Crystal; Case; Method; Remark; Quadrupole coupling C_Q of ¹⁷O [MHz]
amorphous InGaZnO4; "O atom (bonded to 1 In, 2 Ga and 1 Zn; 3.63 Å from the defect) at interstitial H (charge -1; as a hydroxyl; nearest metals Ga at 2.5 Å, Ga at 2.7 Å, In at 2.8 Å, Ga at 3.2 Å and Zn at 3.2 Å)"; HSE06 on r2SCAN geometries; "such values missed their lab check; a learned potential made the glass; it may ionize in a larger cell; metals trap two of the electrons, and in HSE06 such forms are almost never as stable as charge +1; includes a lasting rearrangement of the glass"; -2.46